crystal & symmetry & method & result \\
\hline
LaIr$_{5}$P$_{2}$ & No. 71 & DFT-r2SCAN & D$_{calc}$ 15.1 g/cm^3 \\
CePmO$_{2}$Te & No. 107 & DFT-r2SCAN & local magnetic moment on Ce excluding the Pm 4f moments 0.91 μ_B \\
EuIn$_{2}$As$_{2}$ & No. 194 & r2SCAN+rVV10 & m(Eu) 6.85 μ_B \\
Sr$_{4}$Pd$_{3}$Ge & No. 25 & DFT-r2SCAN & wavelength of the dip in reflectivity 440 nm; reflectivity at the dip 36 % \\